Simulation summary

HSE06 on r2SCAN+rVV10 geometries gives a free-standing (010) slab of polar orthorhombic (Pca21) Hf₀.₅Zr₀.₅O₂ with 2 cation layers (P ∥ c, alternating Hf/Zr planes, 2 H₂O(ads)/27 Å² on each face) (remark: not checked against measurements) a relative energy (references: bulk monoclinic P21/c and free H₂O, 0 K) of 19.3 meV per cation.

PBEsol on r2SCAN+rVV10 geometries predicts that a free-standing (011) slab of polar orthorhombic (Pca21) ZrO₂ with 8 cation layers (3 adsorbed H₂O per face in a 38 Å² cell, negative face given 1 H⁺ taken from the positive face, polar direction c) (remark: not checked against measurements) has a relative energy (references: bulk monoclinic P21/c and free H₂O, 0 K) of -20.1 meV per cation.